DFT results

Compound, Space group, System, Theory, Remark, Result
Ge₄RuP₄, "P1, No. 1", +3% biaxial strain in the (001) plane, PET-MAD-S 1.6 (machine-learned potential), -, energy relative to the unstrained structure 19.06 meV/atom; direction-averaged in-plane stress σip (positive for tension) 5.416 GPa
ordered Si₀.₅Sn₀.₅, "Cm, No. 8", at 3 GPa, HSE06, doubtful, computed band-gap energy 0.26 eV
TlPbRbBr₆, "P312, No. 149", -, r2SCAN, -, "relative permittivity εr (electronic contribution, averaged over directions) 3.418; n∞ (orientational average) 1.849"
InAuNi, "Imma, No. 74", -, r2SCAN, without LO-TO splitting, highest Γ-point phonon frequency 247 cm-1
PtSrAs, "I4₁md, No. 109", -, AM05, -, enthalpy of formation -0.98 eV per atom
ordered Hf₀.₅Ti₀.₅O₃, "Pm, No. 6", -, r2SCAN+D3(BJ), without LO-TO splitting, highest Γ-point phonon frequency 998 cm-1
Co₄Ca₄BCSi₂, "C2/m, No. 12", -, N12, -, enthalpy of formation -0.22 eV per atom
InAgAu₂Pd, "P3m1, No. 156", -, PET-OMat-S (machine-learned potential), -, enthalpy of formation -0.15 eV per atom